Simulation summary

Q: What does HSE06 (partly with r2SCAN force constants) + T-matrix and Boltzmann transport give for substitutional Mn on the Si site in zinc-blende Ge0.5Si0.5 (ordered structure, neutral charge state, 3 unpaired electrons, defect concentration 1×10²⁰ cm⁻³) (remark: the same calculation in r2SCAN missed its lab check; leaves out scattering by the defect's spin or reorientation; rough, as its electronic state depends on the k-points; the real, disordered material conducts heat much less well)?
A: The lattice thermal conductivity at 200 K is 40.2 W/(m K), the lattice thermal conductivity at 400 K is 26.2 W/(m K) and the lattice thermal conductivity at 600 K is 20.8 W/(m K).

Q: What does r2SCAN+rVV10 give for a free-standing (100) film of 6 cation layers cut from polar orthorhombic (Pca21) HfO2 (polar axis c, with 2 H2O taken up on each face per 25 Å² cell) (remark: not checked against measurements)?
A: The energy relative to the bulk monoclinic (P21/c) phase and free H2O at 0 K is 31.6 meV per cation and the energy of the crystal that it was cut from relative to the bulk monoclinic (P21/c) phase is 44.8 meV per cation.

Task: estimate the r2SCAN+rVV10 result for Ce-substituted Pca2₁ ZrO2, 6.25% of cation sites ((001) thin film under -1% biaxial strain, one quasirandom Zr30Ce2O64 supercell).
Answer: mean Born effective charge of Ce 5.55 e, mean Born effective charge of Zr 5.41 e and mean Born effective charge of O -2.71 e

Task: estimate the rev-vdW-DF2 result for SiBr2I* dissociation into SiBrI* and Br* on the Si-terminated C49-TiSi2(021) surface (a < c < b) (remark: the surface itself rearranges; the barrier may be far too high, as the path may not begin at the reactant's lowest pose).
Answer: Si-Br distance in the transition state (breaking bond) 3.10 Å, magnitude of the transition state's imaginary frequency (rigid slab) 105 cm-1, net Bader charge on the adsorbate in the transition state -0.73 e and zero-point correction to the forward barrier -0.01 eV

Task: estimate the rev-vdW-DF2 result for the reaction cyclo[CH2CH2CH2CH2CHCH]* → cyclo[CH2CH2CH2CHCHCH]* + H* on Mo(321) (remark: this method missed its lab check).
Answer: activation barrier from the adsorbed reactant 0.30 eV and energy of the transition state relative to the gas-phase reactant -1.61 eV

Q: What does HSE06 give for interstitial B in 4H-SiC (P63mc) (in its lowest form at each charge) (remark: not checked against measurements)?
A: The lowest principal value of the elastic dipole (positive if it expands the crystal) (charge +1, Fermi level at the valence band top) is 0.8 eV, the middle principal value of the elastic dipole (positive if it expands the crystal) (charge +1, Fermi level at the valence band top) is 0.8 eV and the highest principal value of the elastic dipole (positive if it expands the crystal) (charge +1, Fermi level at the valence band top) is 9.2 eV.

Task: estimate the HSE06 ΔSCF on r2SCAN+rVV10 geometries result for a surface Si atom (bonded to 3 Si, and to N of the adsorbate; 0.4 Å below the adsorbate-free surface's top heavy atom) beside intact adsorbed HNEtMe on bare Si(100) p(2×2) surface with tilted dimers (adsorbed at an areal density of 0.85/nm²).
Answer: core-level Si 2p3/2 binding energy (from the vacuum level of the adsorbate-free surface, calibrated to one measured line) 105.01 eV and core-level Si 2p3/2 binding-energy shift (relative to the substrate's own line) 0.72 eV

Q: What does r2SCAN+rVV10 give for the system of one C atom and an unsupported 1H-WS2 monolayer with one vacant S site in its upper face (where it lands from below) (remark: bonds of the sheet break open)?
A: The height above the sheet's mid-plane is -1.38 Å, the Bader charge of C is -0.54 e, the magnetic moment in the PAW sphere of C is 0.00 μB, the shortest distance from the guest C to the sheet's S is 1.79 Å, the shortest distance from the guest C to the sheet's W is 2.00 Å and the largest displacement of an atom of the sheet is 0.72 Å.

Q: What does transition-state theory on RPBE with r2SCAN+rVV10's prefactor give for a single Ag adatom at a B step (with a triangular microfacet) of Cu(111) (remark: the same calculation in r2SCAN+rVV10 missed its lab check on barriers; the prefactor is assumed, and may be tenfold off)?
A: The rate per path of descending the step by exchange (25 °C) is 1.3e+06 s⁻¹, the rate per path of descending the step by exchange (100 °C) is 2e+07 s⁻¹, the rate per path of descending the step by exchange (250 °C) is 4.7e+08 s⁻¹ and the rate per path of descending the step by exchange (400 °C) is 2.7e+09 s⁻¹.

Task: estimate the ωB97M-V//ωB97X-D3(BJ) result for the gas-phase encounter complex of C6H5NH2 and SiCl(OSiH3)3 leading to HCl and Si(OSiH3)3(NHC6H5) (singlet; second reactant: a molecular model of a chloride; surface modeled: silica) (remark: not checked against measurements).
Answer: enthalpy at 298 K relative to the separated reactants -29.8 kJ/mol

Task: estimate the PBE0-D3(BJ)//ωB97X-D3(BJ) result for the electron-induced loss of a singly charged hydrogen cation from gas-phase RhH2F leaving neutral RhHF and 2 free electrons (remark: not checked against measurements; a species has a lower, rearranged form).
Answer: thermochemical threshold energy at 0 K 16.28 eV

Task: estimate the HISS result for oxygen vacancy (V_O) in the vicinity of the Si4O5N2/Si(001) interface (at a depth of 3.4 Å in amorphous Si4O5N2 from interface 2, 2-fold coordinated by Si) (remark: one site in one model; the same calculation in HSE06 missed its lab check).
Answer: effective correlation energy U (charge +1) -1.15 eV

Task: estimate the r2SCAN+rVV10 result for one Ir atom on free-standing monolayer 1H-MoSe2 with a vacancy of one Mo and three of its Se neighbours (cut from the upper face) (where it lands from above) (remark: this method missed its lab check).
Answer: height above the sheet's mid-plane -0.02 Å

Q: What does TASK give for V_O with added H near the a-HfO2/a-In2O3 interface (z = 6.5 Å into amorphous In2O3, with z = 0 at interface 1) (remark: one site in one model; shallow levels aren't counted; the passivant doesn't stay bonded at the defect; a nearby site is lower; a lower state of another sort isn't counted; its depth differs with its charge)?
A: The stable charge with the Fermi level at the VBM of amorphous In2O3 is 3 e and the stable charge with the Fermi level at the CBM of amorphous In2O3 is 1 e.

Task: estimate the ωB97M-V/SMD//B3LYP-D4 result for the first intermediate in the aqueous cleavage of the Ge-Si bond of Ge(OH)2F-SiH3 (a cluster model of SiGe) by water (3 further explicit waters, in pure water, associative path; at this point: adduct).
Answer: Ge-Si Wiberg bond order (bond to the leaving group) 0.91, intrinsic atomic orbital charge on the central Ge 1.34 e and intrinsic atomic orbital charge on the leaving Si 0.40 e

Q: What does RPBE//rev-vdW-DF2 give for the reaction Ni(dmap)* → Ni(CH3N(CH3)CHCH(CH3)O)* + H* on Ni/Si-terminated NiSi(111) (dmap: 1-dimethylamino-2-propoxide)?
A: The activation barrier from the adsorbed reactant is 1.72 eV.

Q: What does r²SCAN give for an O atom (bonded to 2 Ga and 1 Zn; to 3 Ga and 1 Zn without the defect; 3.18 Å from the defect) at an O vacancy (charge +2; the missing O was bonded to 1 In and 2 Ga; nearest metals Ga at 2.2 Å, In at 2.5 Å, Ga at 2.7 Å, Ga at 3.2 Å and In at 3.7 Å) in amorphous InGaZnO4 (cooled at 3 K/ps) (remark: not checked against measurements; a learned potential made the glass; includes a lasting rearrangement of the glass; without the cell's charged background, about 0.2 eV higher per unit of positive charge; with the core hole its sign may differ)?
A: The initial-state O 1s binding-energy shift (relative to its element's mean in the defect-free film) is 0.49 eV and the initial-state O 1s binding-energy shift (relative to the same atom without the defect) is -0.07 eV.

Q: What does r²SCAN give for Si at the Rh(111)/β-Si3N4(0001) coincidence interface (one impurity atom per 1.56 nm², near-coincidence match of 25:3 surface cells, in-plane rotation 30°, misfit accommodated by straining Si3N4 2% and 2%) (remark: this method missed its lab check; an idealized interface, with no sites tried inside the Si3N4; the host has moments that may be an artifact)?
A: The Rice-Wang change in the work of separation per solute atom (negative if embrittling) (solute on the Rh fracture surface) is 0.27 eV and the change in the work of separation per area (solute on the Rh fracture surface) is 0.03 J/m².

Task: estimate the PBE0-D3(BJ)//ωB97X-D3(BJ) result for the reactant complex of the gas-phase ligand exchange Rh(acac)3 + AlH3 → RhH(acac)2 + AlH2(acac) (singlet; acac: acetylacetonate) (remark: not checked against measurements).
Answer: enthalpy at 298 K relative to the separated reactants -92.2 kJ/mol

Task: estimate the HSE06 ΔSCF result for a Si atom (bonded to 1 O at 1.63 Å, 1 N at 1.76 Å and 2 C at 1.86 to 1.89 Å; 1.9 Å from the defect's centre; 0.7 Å into the 4H-SiC from the interface) at a C dangling bond (backed by three Si) (charge 0; spin moment 1 μB; 0.8 Å into the 4H-SiC from the interface) in a stack of nitrided SiO2 layer on (11-20)-oriented 4H-SiC (remark: atoms' shifts narrowly missed their lab check; one small model of the interface; the mean of any spin-split line; the frozen core made Si's shifts 12% too large in test molecules).
Answer: core-level Si 2p binding-energy shift (relative to the same atom without the defect) -0.01 eV

Q: What does r²SCAN give for an O atom (bonded to 2 In, 1 Ga and 1 Zn; 3.91 Å from the defect) at an O vacancy (charge 0; the missing O was bonded to 2 In and 1 Ga; nearest metals Ga at 1.6 Å, In at 1.8 Å, In at 1.9 Å, In at 3.1 Å and Ga at 3.3 Å) in amorphous indium gallium zinc oxide with an atomic ratio of In:Ga:Zn = 4:2:3 (remark: such values missed their lab check; a learned potential made the glass)?
A: The quadrupole coupling C_Q of ¹⁷O is 2.33 MHz and the field-gradient asymmetry η is 0.32.

Task: estimate the PBE0-D3(BJ)//ωB97X-D3(BJ) result for the gas-phase dissociative electron attachment e⁻ + TaOCl → TaCl⁻ + O (remark: not checked against measurements; a ground state's spin is unsure; lacks the spin-orbit correction).
Answer: thermochemical threshold energy at 0 K 6.96 eV

Q: What does rev-vdW-DF2 give for H2O(ads) → OH(ads) + H(ads) on ε-TaN(10-11) (N termination) (remark: not checked against measurements)?
A: The reaction energy (each species adsorbed separately) is -1.82 eV.

Task: estimate the PBEsol result for Mo_4 adsorbed on F-covered α-cristobalite SiO2(101) (4.9 F/nm²) (most stable structure located, not reacted with the substrate) (remark: the same calculation in r2SCAN+rVV10 missed its lab check; rests on an intact structure that is metastable against reacting with the surface).
Answer: binding energy per atom against isolated adatoms (positive if bound) 3.48 eV, energy per atom relative to the bulk metal 3.58 eV, binding energy per atom against free atoms (positive if bound) 3.54 eV and energy to split into adsorbed clusters of 2 and 2 atoms 4.61 eV